Within PET-OMat-S (machine-learned potential), Al$_3$Rh$_5$ [Cmmm, orthorhombic] is found to have a cell volume per atom of 13.8 Å³/atom.